DFT results

According to DFT (PBEsol), KCdCl2Br [P4/mmm, No. 123] has a heat of formation of -1.39 eV/atom.